Simulation summary

A Ga atom (neighbours O at 1.82, 1.85, 1.86 and 1.92 Å; nearest metal In at 3.01 Å; 4.53 Å from the defect) at an O vacancy (charge +1; the missing O was bonded to 2 In, 1 Ga and 1 Zn; nearest metals In at 2.0 Å, In at 2.0 Å, Ga at 2.2 Å, Zn at 2.5 Å and Zn at 3.6 Å) in amorphous 1:3:2 indium-gallium-zinc oxide was studied in r2SCAN (remark: not checked against measurements; a learned potential made the glass; this method's Ga and In couplings were 30 to 70% too small in two measured radicals; the isotropic part lacks core polarization; this form is never the stable one in HSE06), where its isotropic ⁶⁹Ga hyperfine interaction A<sub>iso</sub> equals 155 MHz, its ⁶⁹Ga hyperfine tensor principal component with the smallest absolute value equals 149 MHz, its ⁶⁹Ga hyperfine principal value (intermediate in magnitude) equals 149 MHz and its gallium-69 principal hyperfine parameter A of largest magnitude equals 167 MHz.